First-principles data

HSE06 predicts that the Ge-Ca pair (Ge_Al–Ca_Al) in sapphire (Al2O3) (charge -1, spin 1/2, about C3 symmetry, nucleus: Al with 6 O at 1.82 to 1.99 Å, 2.83 Å from the atom with the most spin, mean of 3 alike) (remark: this charge is never the stable one; the isotropic part lacks core polarization) has a smallest-magnitude principal value of the ²⁷Al hyperfine tensor of -3.24 MHz, a ²⁷Al principal hyperfine constant Aii (middle in magnitude) of -4.54 MHz and a principal ²⁷Al hyperfine coupling of largest magnitude of -4.82 MHz. HSE06 predicts that the Ca-C pair (Ca_Al–C_N) in 2H-AlN (charge +1, spin 1/2, about Cs symmetry, nucleus: Al with 3 N at 1.87 Å and 1 C at 1.97 Å, 3.3 Å from the atom with the most spin) (remark: this charge is never the stable one; the isotropic part lacks core polarization) has a smallest-magnitude principal value of the ²⁷Al hyperfine tensor of 3.29 MHz, a ²⁷Al principal hyperfine constant Aii (middle in magnitude) of 6.17 MHz and a principal ²⁷Al hyperfine coupling of largest magnitude of 8.22 MHz.